Simulation summary

DFT-HSE06 gives IrBrCl$_{2}$ (Cm, #8) a calculated min. direct gap of 3.19 eV, a calculated E$_{g}$^SOC of 3.00 eV and a calculated lowest direct bandgap including spin-orbit interaction of 3.11 eV.
DFT-r2SCAN gives ScCoZn$_{2}$ (Cmcm, #63) a Co–Zn nearest-neighbor distance of 2.47 Å and a Sc–Co nearest-neighbor distance of 2.57 Å.
DFT-r2SCAN gives La$_{2}$Ni$_{2}$Cu (P4/mbm, #127) a 450 nm reflectance of 56 %, a 550 nm reflectance of 59 %, a 633 nm reflectance of 61 % and a 650 nm reflectance of 61 %.
DFT-r2SCAN gives Ir$_{2}$Al$_{9}$ (P2$_{1}$/c, #14) a real part of the dielectric function at 633 nm of 5.4 and an Im(ε) at 633 nm of 26.
DFT-r2SCAN gives Zr5Si3 (I4/mcm) a DOS at the Fermi level of 0.49 per eV per atom.
DFT-r2SCAN gives La$_{2}$CdIrO$_{6}$ (P2$_{1}$/c, #14) a heat of formation of -2.39 eV per atom.
DFT-r2SCAN predicts that BaSb$_{2}$Xe$_{5}$F$_{22}$ (Fmmm, #69) has a band-gap shift per unit pressure of -80.1 meV/GPa, a calculated derivative of the band gap with respect to ln V of 1.39 eV and a bulk modulus (K) of 17.4 GPa.
DFT-r2SCAN predicts that Co3Pd (Pm-3m) has a cell volume per atom of 12.0 A^3/atom.
DFT-r2SCAN predicts that Y$_{2}$Rh$_{3}$Au (R$\bar{3}$m, #166) has a free-carrier plasma energy without interband screening of 4.08 eV, a minimum unscreened plasma energy over polarizations of 3.95 eV, a LSPR quality factor −ε′/ε″ (λ = 633 nm) of 0.07, a fraction of incident sunlight absorbed by an opaque specimen of 36 %, a daylight transmission at 10 nm thickness of 17 % and a spectral width of the hyperbolic regime of 0.00 eV.
r2SCAN+rVV10 gives CsNpCuPo$_{3}$ (Cmcm, #63) a largest magnetic moment from the spin density integrated over an atomic sphere of 3.58 Bohr magnetons and an altermagnetic stabilisation energy, min E$_{other}$ − min E$_{AM}$ of -11 meV per magnetic atom.
DFT-r2SCAN gives Mg$_{3}$Cu (Pnma, #62) a free-carrier plasma energy without interband screening of 5.44 eV, a minimum unscreened plasma energy over polarizations of 4.71 eV, a first (lowest) plasmon energy of 11.03 eV, a LSPR quality factor −ε′/ε″ (λ = 633 nm) of 2.0, a fraction of incident sunlight absorbed by an opaque specimen of 16 % and a daylight transmission at 10 nm thickness of 24 %.
DFT-r2SCAN predicts that Sr$_{3}$Ni$_{6}$Sb$_{4}$As$_{2}$ (Immm, #71) has a 400–700 nm absorption cross section per volume of a sphere in water in the small-particle limit of 24 μm²/μm³ and a 700–1350 nm absorption cross section per volume of a sphere in water in the small-particle limit of 7.0 μm²/μm³.
DFT-HSE06 gives C$_{9}$H$_{11}$ClCuN$_{6}$ (Pmn2$_{1}$, #31) a maximum absolute site-projected moment within Cu spheres of 0.73 Bohr magnetons.
r2SCAN+rVV10 predicts that Ba$_{2}$Bi$_{2}$O$_{2}$S$_{3}$ (C2/m, #12) has a bulk modulus B of 48 GPa.
DFT-r2SCAN gives Fe6CoNi (R-3m) a plasma frequency of 5.83 eV, an rms electron group velocity at E$_{F}$ of 8.18 ×10⁵ m/s, a ρ·λ of 13.6 ×10⁻¹⁶ Ω m², a lowest Drude plasma frequency of 5.74 eV, an ω$_{p}$,max of 6.00 eV and a product of resistivity and electron mean free path along the most favourable axis of 12.4 ×10⁻¹⁶ Ω m².
DFT-r2SCAN predicts that Sr$_{2}$SnO$_{2}$S$_{2}$ (C2/m, #12) has a m$_{h}$* (2° from c) of 0.57 mₑ, a hole effective mass along b of 2.6 mₑ and a hole effective mass m$_{h}$* at 2° from the (100) normal of 13 mₑ.